Computed values

When Ge5 Si3 in #215 is calculated with PBE, the unit cell dimension a is 5.649 Å, the ρ is 4.122 g cm⁻³, the average nearest-neighbor distance is 2.441 Å, the min. Si–1NN distance is 2.436 Å and the longest Si–neighbour distance in the first coordination sphere is 2.436 Å.
We ran PBEsol on C8 Nb1 Ta5 V2 in #10 and found that its electronic DOS in a window of about ±0.4 eV centered on the Fermi energy is 0.387 states/eV per atom.